Computed values

[r2SCAN+rVV10] TaVS4 (No. 10): maximum ρλ over the transport axes = 367 ×10⁻¹⁶ Ω m²
[r2SCAN meta-GGA] Y8Al (I4/mmm): maximum ρλ over the transport axes = 45.3 ×10⁻¹⁶ Ω m²
[r2SCAN meta-GGA] Ti7Zn3 (No. 12): maximum ρλ over the transport axes = 49.1 ×10⁻¹⁶ Ω m²
[r2SCAN meta-GGA] La2Co2Br (No. 187): maximum ρλ over the transport axes = 102 ×10⁻¹⁶ Ω m², spin polarization P of the electric current = -10 %
[r2SCAN meta-GGA] Ta4WMo3 (No. 47): maximum ρλ over the transport axes = 8.29 ×10⁻¹⁶ Ω m²
[r2SCAN meta-GGA] ZrRh5P (No. 123): maximum ρλ over the transport axes = 12.4 ×10⁻¹⁶ Ω m²
[r2SCAN meta-GGA] Zr5IrCu4 (No. 123): maximum ρλ over the transport axes = 112 ×10⁻¹⁶ Ω m²
[r2SCAN meta-GGA] CdMnCrS4 (No. 74): maximum ρλ over the transport axes = 82.0 ×10⁻¹⁶ Ω m², spin polarization P of the electric current = 100 %
[r2SCAN meta-GGA] Co3Ir (No. 47): maximum ρλ over the transport axes = 8.73 ×10⁻¹⁶ Ω m², spin polarization P of the electric current = 20 %
[r2SCAN meta-GGA] Fe2Pt3Zn (No. 123): maximum ρλ over the transport axes = 12.5 ×10⁻¹⁶ Ω m², spin polarization P of the electric current = 46 %
[r2SCAN meta-GGA] Mn2VAl (No. 123): maximum ρλ over the transport axes = 21.0 ×10⁻¹⁶ Ω m², spin polarization P of the electric current = 97 %
[r2SCAN meta-GGA] La4AgN (No. 59): maximum ρλ over the transport axes = 30.3 ×10⁻¹⁶ Ω m²
[r2SCAN meta-GGA] Ba2Ag5Zn4 (No. 12): maximum ρλ over the transport axes = 34.5 ×10⁻¹⁶ Ω m²
[r2SCAN meta-GGA] Ba2In3Al5 (P-4m2): maximum ρλ over the transport axes = 131 ×10⁻¹⁶ Ω m²
[r2SCAN meta-GGA] ZrTaCu (No. 129): maximum ρλ over the transport axes = 19.5 ×10⁻¹⁶ Ω m²
[r2SCAN meta-GGA] ZrNb3Rh6 (No. 11): maximum ρλ over the transport axes = 26.1 ×10⁻¹⁶ Ω m²
[r2SCAN meta-GGA] ScNi2Si2 (No. 139): maximum ρλ over the transport axes = 11.4 ×10⁻¹⁶ Ω m²
[r2SCAN meta-GGA] Rh2SiSb (No. 11): maximum ρλ over the transport axes = 57.5 ×10⁻¹⁶ Ω m²
[r2SCAN meta-GGA] CaMgPtGa (No. 38): maximum ρλ over the transport axes = 29.4 ×10⁻¹⁶ Ω m²
[r2SCAN meta-GGA] HfIr2Cu (P4/mmm): maximum ρλ over the transport axes = 19.9 ×10⁻¹⁶ Ω m²
[r2SCAN+rVV10] Ca2Sb (No. 129): maximum ρλ over the transport axes = 142 ×10⁻¹⁶ Ω m², spin polarization P of the electric current = 89 %
[r2SCAN meta-GGA] Y4CS3 (No. 65): maximum ρλ over the transport axes = 25.7 ×10⁻¹⁶ Ω m²
[r2SCAN meta-GGA] SrScAu (No. 129): maximum ρλ over the transport axes = 47.8 ×10⁻¹⁶ Ω m², spin polarization P of the electric current = -14 %
[r2SCAN meta-GGA] CrNi2Pt (No. 119): maximum ρλ over the transport axes = 11.1 ×10⁻¹⁶ Ω m²
[r2SCAN meta-GGA] SrAgGa (Pnma): maximum ρλ over the transport axes = 27.7 ×10⁻¹⁶ Ω m²
[r2SCAN meta-GGA] Sr2Pd5As4 (No. 69): maximum ρλ over the transport axes = 31.1 ×10⁻¹⁶ Ω m²
[r2SCAN meta-GGA] Sc3CuSn3 (C2/m): maximum ρλ over the transport axes = 43.2 ×10⁻¹⁶ Ω m², spin polarization P of the electric current = 7 %
[r2SCAN meta-GGA] Ni2AsP (P21/c): maximum ρλ over the transport axes = 27.2 ×10⁻¹⁶ Ω m²
[r2SCAN meta-GGA] Sr6Au5 (No. 71): maximum ρλ over the transport axes = 25.4 ×10⁻¹⁶ Ω m²
[r2SCAN meta-GGA] CaMnRuAs2 (I-4m2): maximum ρλ over the transport axes = 31.4 ×10⁻¹⁶ Ω m²
[r2SCAN meta-GGA] ScRu6Al5 (No. 71): maximum ρλ over the transport axes = 9.65 ×10⁻¹⁶ Ω m²
[r2SCAN meta-GGA] CoPd12Cu3 (P4/mmm): maximum ρλ over the transport axes = 9.63 ×10⁻¹⁶ Ω m², spin polarization P of the electric current = 28 %